Simulation summary

crystal & case & functional & remark & result \\
\hline
Hg substituting for Al at the Σ7 (321)[-111] symmetric tilt grain boundary in fcc Al & one Hg atom per 0.30 nm² of boundary, pulled along its normal at 0 K with the lateral lattice held, 52-site bicrystal 4.9 Å across at its narrowest with boundaries 14 Å apart, strain counted from the clean bicrystal's length, tension positive & RPBE & - & σ_nn(ε = 0%) -1.4 GPa; σ_nn(ε = 3%) 1.1 GPa; σ_nn(ε = 6%) 2.8 GPa \\
Bi solute occupying a host-atom site in the Σ5 (210)/[001] symmetric tilt GB of fcc Cu & 1 Bi atom per 0.14 nm² of GB, loaded normal to the GB at 0 K, lateral dimensions fixed, 30-site bicrystal, minimum width 3.6 Å, GB spacing 12 Å, strain relative to the clean bicrystal length, tension positive & DFT-r2SCAN & - & σ_nn(ε = 0%) -15.4 GPa; σ_nn(ε = 3%) -8.2 GPa; σ_nn(ε = 6%) -2.2 GPa; σ_nn(ε = 9%) 2.2 GPa; σ_nn(ε = 12%) 5.4 GPa; σ_nn(ε = 15%) 7.8 GPa \\
perfect crystal of bcc Mo & 0 K tensile loading normal to (111), laterally clamped and unsheared, slip excluded by the minimal cell, tension-positive convention & DFT-PBEsol & - & σ_nn(ε = 0%) -0.2 GPa; σ_nn(ε = 3%) 11.2 GPa; σ_nn(ε = 6%) 20.1 GPa; σ_nn(ε = 9%) 26.4 GPa; σ_nn(ε = 12%) 31.7 GPa; σ_nn(ε = 15%) 36.0 GPa \\
Σ3 (111)[1-10] symmetric tilt grain boundary in fcc Ir & loaded normal to the GB at 0 K, lateral dimensions fixed, 12-site bicrystal, minimum width 2.7 Å, GB spacing 13 Å, 450 eV cutoff, strain relative to the clean bicrystal length, tension positive & RPBE & not fully relaxed & σ_nn(ε = 12.75%) 28.4 GPa; σ_nn(ε = 13.5%) 26.3 GPa; σ_nn(ε = 15%) 24.8 GPa \\
a perfect crystal of C11b WSi2 & pulled normal to (101) at 0 K with the lateral lattice held and no shear, in its smallest cell, which allows no slip, tension positive & DFT-PBEsol & not fully relaxed & σ_nn(ε = 33%) 26.4 GPa \\
O solute occupying an interstice in the Σ3 (111)/[1-10] symmetric tilt GB of bcc W & 1 O atom per 0.17 nm² of GB, loaded normal to the GB at 0 K, lateral dimensions fixed, 30-site bicrystal, minimum width 4.5 Å, GB spacing 14 Å, strain relative to the clean bicrystal length, tension positive & DFT-r2SCAN & not fully relaxed & σ_nn(ε = 8.25%) 13.4 GPa \\
Σ3 (111)[1-10] symmetric tilt grain boundary in fcc Rh & loaded normal to the GB at 0 K, lateral dimensions fixed, 12-site bicrystal, minimum width 2.7 Å, GB spacing 13 Å, 450 eV cutoff, strain relative to the clean bicrystal length, tension positive & DFT-r2SCAN & not fully relaxed & σ_nn(ε = 15%) 22.9 GPa \\